At the HSE06 level, hexagonal TiNb2AlC2 (space group P6_3/mmc) (remark: without LO-TO splitting) shows a highest zone-center phonon frequency of 691 cm⁻¹. According to MACE-MPA-0 (machine-learned potential), orthorhombic tritin tetranitride (space group Pnma) (remark: without LO-TO splitting) has a highest zone-center phonon frequency of 633 cm⁻¹. According to PET-OMat-S (machine-learned potential), tetragonal MgPd4Pt4 (space group I4/mmm) (remark: without LO-TO splitting) has a highest zone-center phonon frequency of 277 cm⁻¹. According to MACE-MPA-0 (machine-learned potential), orthorhombic Ag2PbSe3 (space group Cmc2_1) (remark: without LO-TO splitting) has a highest zone-center phonon frequency of 174 cm⁻¹. At the SevenNet-0 (machine-learned potential) level, hexagonal YTeF (space group P6_3/mmc) (remark: without LO-TO splitting) shows a highest zone-center phonon frequency of 415 cm⁻¹. According to PBEsol, tetragonal TiZnPb2 (space group P4/mmm) (remark: without LO-TO splitting) has a highest zone-center phonon frequency of 174 cm⁻¹. At the SevenNet-0 (machine-learned potential) level, HfPdNiAl (space group P-3m1) (remark: without LO-TO splitting) shows a highest zone-center phonon frequency of 317 cm⁻¹. According to PET-OMat-S (machine-learned potential), SrMg2Ni (space group Cmcm) (remark: without LO-TO splitting) has a highest zone-center phonon frequency of 253 cm⁻¹. According to SevenNet-0 (machine-learned potential), trigonal Ni7AuSn8 (space group P-3m1) (remark: without LO-TO splitting) has a highest zone-center phonon frequency of 237 cm⁻¹. According to MACE-MPA-0 (machine-learned potential), orthorhombic Zn2AuGaSe4 (space group Amm2) (remark: without LO-TO splitting) has a highest zone-center phonon frequency of 231 cm⁻¹. At the PET-OMAD-S (machine-learned potential) level, Ag8Al (space group I4/mmm) (remark: without LO-TO splitting) shows a highest zone-center phonon frequency of 198 cm⁻¹. According to MEAM (force field), tetragonal Fe4Co3 (space group I4/mmm) (remark: without LO-TO splitting) has a highest zone-center phonon frequency of 290 cm⁻¹. At the PET-OMat-S (machine-learned potential) level, hexagonal Sc3As2Te (space group P6_3/mmc) (remark: without LO-TO splitting) shows a highest zone-center phonon frequency of 261 cm⁻¹. At the EAM (force field) level, orthorhombic MoPd7Pt (space group Imm2) (remark: without LO-TO splitting) shows a highest zone-center phonon frequency of 191 cm⁻¹. At the PET-OMat-S (machine-learned potential) level, trigonal Ga3Al4BN8 (space group P3m1) (remark: without LO-TO splitting) shows a highest zone-center phonon frequency of 1073 cm⁻¹. According to SevenNet-0 (machine-learned potential), monoclinic Hg2Sn2S3Te (space group Cm) (remark: without LO-TO splitting) has a highest zone-center phonon frequency of 249 cm⁻¹.